Cu2SrGe (R-3m), on the lattice of SrCu2Sn
functional: DFT-PBEsol
N(E) within ~0.2 eV of E_F: 0.276 states/eV per atom
Fermi-surface average of v_F: 6.702 10⁵ m/s
direction-averaged ω_p: 4.135 eV
bare in-plane plasma frequency ω_p,ab: 4.661 eV
unscreened plasma frequency along c: 2.800 eV
direction-averaged ρλ: 21.52 10⁻¹⁶ Ω m²